We ran HSE06 ΔSCF on r2SCAN+rVV10 geometries on a surface Hf atom (bonded to 6 O, and to N of the adsorbate; 3.0 Å below the adsorbate-free surface's top heavy atom) beside the adsorbed product of the step O-Hf(NMe2)3* + H2O → O-Hf(NMe2)2(OH)* + HNMe2 (earlier: Hf(NMe2)4 binds at O-H and loses NMe2 as HNMe2) on amorphous HfO2 with 6.7 OH per nm² (coverage 0.84 per nm²) (remark: its lab check passed, but had no case like this; one small patch, and a learned potential made the glass; its calibration, in a metal, may not carry over; the product may have lower forms; less sure for a transition metal in a compound) and found that its EB(Hf 4f7/2) (adsorbate-free surface E_vac = 0, calibrated to one experimental line) is 21.00 eV.

When Ba-alloyed SrTiO₃ perovskite with 4 Ba on the Sr sublattice per 8 formula units (one quasi-random cell, (110) film at -2% biaxial strain, space group Ama2, pseudocubic axes a ≤ b, single domain at 0 K and fixed strain) is calculated with r2SCAN+rVV10 with PBEsol's Born charges and ε∞ (remark: this method missed its lab check; for one orientation of the dopants; seems to include a switch that may be irreversible; the cell is polar, so this may be a frozen ferroelectric's response; r2SCAN+rVV10 missed a lab check of how strain shifts anatase's soft mode; omits the quantum motion that keeps real SrTiO3 non-polar), the polarisation response to a 1 MV/cm field normal to the film, in the more polarisable sense is 57.44 μC/cm² and the out-of-plane energy storage density at 1 MV/cm (softer polarity) is 2.54 J/cm³.

When Al(CH3CH(CH2)CH3)2(dmap) adsorbed on Al-terminated Ni2Al3(10-11) (dmap: 1-dimethylamino-2-propoxide) is calculated with optB88-vdW//rev-vdW-DF2 (remark: the same calculation in rev-vdW-DF2 missed its lab check on binding energies), the ΔG of adsorption at 200 °C and a pressure of 10 Pa, harmonic adsorbate model is -0.62 eV, the ΔG of adsorption at 300 °C and a pressure of 10 Pa, harmonic adsorbate model is -0.31 eV and the ΔG of adsorption at 400 °C and a pressure of 10 Pa, harmonic adsorbate model is 0.01 eV.

When the reaction CCCHCHO* → CCCHCO* + H* on Ir(100) is calculated with r2SCAN+rVV10//rev-vdW-DF2 (remark: the same calculation in rev-vdW-DF2 missed its lab check), the barrier height from the adsorbed reactant to the transition state is 0.64 eV.

When an O atom (neighbours Ga at 1.96 Å (which has 5 O), In at 2.08 Å (5 O), In at 2.14 Å (4 O); 3.33 Å from the defect) at an O vacancy holding one H (charge 0; as H on metal; the missing O was bonded to 2 In and 1 Ga; nearest metals Ga at 2.0 Å, In at 2.3 Å, In at 2.9 Å, Ga at 3.0 Å and In at 3.5 Å) in reduced-density amorphous InGaZnO₄ (ρ = 5.24 g cm⁻³) is calculated with r2SCAN (remark: a learned potential made the glass; it may ionize in a larger cell; this form is never the stable one in HSE06), the site-projected s spin magnetisation (PAW sphere) is 0.006 electrons and the p spin population ρp inside the atom's PAW sphere is 0.057 electrons.

We ran r2SCAN on a Zn atom (neighbours O at 1.93, 1.95, 2.02 and 2.02 Å; nearest metal Zn at 2.77 Å) in a-In–Ga–Zn–O with cation ratio In:Ga:Zn = 1:3:6 (quenched sample no. 7, free of defects) (remark: not checked against measurements; a learned potential made the glass) and found that its Zn 1s XPS binding energy shift (initial-state approximation) referenced to the mean of all Zn sites in the defect-free film is 0.15 eV.

When B_Ga-Sn_Ga in zinc-blende GaAs in F4̄3m, no. 216 (q = +1, point group Cs) is calculated with RPBE at r2SCAN's lattice, the average B–As bond length (4 bonds of the defect B, 64-site supercell, single k-point) is 2.156 Å.

When the ligand transfer F* + SiCl3(CH3) → Cl* + SiFCl2(CH3), which hands Cl to a top Sc atom (originally bonded to 5 F) on ScF3(100) at its fivefold site (1.62 nm² cell) is calculated with transition-state theory on r2SCAN+rVV10 (remark: this method missed its lab check on barriers; the barrier may be largely the molecule's release from another site), the log10(rate/s⁻¹) per free site, from the gas at 1 Torr and 250 °C is 4.4, the log10(rate/s⁻¹) per free site, from the gas at 1 Torr and 350 °C is 3.7, the log10 of the unimolecular rate constant in s⁻¹ at 150 °C, adsorbed state to transition state is 8.4, the log10 of the unimolecular rate constant in s⁻¹ at 250 °C, adsorbed state to transition state is 9.1 and the log10 of the unimolecular rate constant in s⁻¹ at 350 °C, adsorbed state to transition state is 9.5.

We ran HSE06 on an O vacancy with added H near the interface of amorphous ZrO2 on amorphous Al2O3 (5.2 Å into the amorphous Al2O3 from interface 1) (remark: one site in one model; a nearby site is lower; a lower state of another sort isn't counted; a lower structure may be missing; the passivant doesn't stay bonded at the defect; binding against interstitial H probably comes from the glass's unlike sites, not an attraction; includes a wider rearrangement of the stack; its depth differs with its charge; not checked against measurements) and found that its binding energy relative to interstitial H 4.7 Å into amorphous Al₂O₃, bound positive, midgap Fermi level of amorphous ZrO₂ is 1.51 eV.

When SiMe4 adsorbed on fluorinated bixbyite In2O3(111), with 3.4 bridging F per nm² (intact molecule, surface coverage 0.56 nm^-2) is calculated with RPBE-D3//r2SCAN+rVV10 (remark: not checked against measurements), the E_ads (negative for stable adsorption) is -0.50 eV.

When a Zn atom (bonded to 4 O; 3.63 Å from the defect) at an O vacancy holding two H (charge 0; as two H on metals; the missing O was bonded to 1 Ga and 3 Zn; nearest metals Ga at 1.6 Å, Zn at 2.1 Å, Zn at 2.2 Å, Zn at 3.0 Å and Zn at 3.5 Å) in gallium zinc oxide (amorphous, 1 Ga per 5 Zn) is calculated with HSE06 on r2SCAN geometries (remark: such values missed their lab check; a learned potential made the glass; includes a lasting rearrangement of the glass), the ⁶⁷Zn quadrupole coupling C_Q (eQV_zz/h) is 25.6 MHz.

When a Ga atom (bonded to 4 O; 3.17 Å from the defect) at an O vacancy holding one H (charge -1; as H on metal; the missing O was bonded to 2 Ga and 1 Zn; nearest metals Ga at 1.5 Å, Ga at 1.7 Å, Zn at 2.3 Å, Ga at 3.2 Å and Ga at 3.3 Å) in a-In–Ga–Zn–O with cation ratio In:Ga:Zn = 1:3:2 is calculated with r2SCAN (remark: such values missed their lab check; a learned potential made the glass; metals trap two of the electrons, and in HSE06 such forms are almost never as stable as charge +1), the ⁷¹Ga quadrupolar coupling constant C_Q is 18.0 MHz and the η (EFG) is 0.77.

When the band of the bend of OH bonded to two Al (the highest in wavenumber of 4 such; one mode per cell) at the reacting site before the step Ru(chd)(CO)3 → Ru(chd)(CO)2* + CO (chd = 1,3-cyclohexadiene) on hydroxyl-covered (0001) face of alpha-Al₂O₃ with 15.3 bridged OH groups/nm² (1.4 nm² supercell) is calculated with PBEsol (remark: such values missed their lab check in r2SCAN+rVV10), the harmonic frequency ω is 960 cm⁻¹.

When N₂H₄(a) → NH₂NH(a) + H(a) on Ru(0001) precovered with 2.9 trimethylenemethane/nm² (1.02 nm² cell, tmm: trimethylenemethane) is calculated with RPBE//rev-vdW-DF2, the reverse activation energy relative to the separately adsorbed products is 1.27 eV and the transition-state destabilisation relative to the clean surface, both energies referenced to the gas (positive = less stable) is 1.44 eV.

We ran HSE06 on monoclinic (P21/c) ZrO2 with La on 3.12% of the cation sites and H on 1.56% of the anion sites (stress-free, one quasi-random Zr31LaO63H cell) (remark: not checked against measurements) and found that its calculated VBM–CBM gap (counting any defect levels) is 5.33 eV.

We ran RPBE on rescaled r2SCAN geometries on a free-standing 0.74 nm diameter [10-10] nanowire of Pd2Al3 in P-3m1 (20 atoms per repeat, as Al12Pd8, 300 K, current along the wire) (remark: not checked against measurements; partly reconstructed from the ideal cut; a lower structure may have been missed; very sensitive to the Fermi level) and found that its ballistic conductance is 2.45 G₀, its area-specific ballistic conductance G_bal/A is 0.424 ×10¹⁵ S/m², its ratio of ballistic conductance per cross-sectional area to that of the bulk is 0.757 and its conductivity relative to bulk at the same constant relaxation time is 0.369.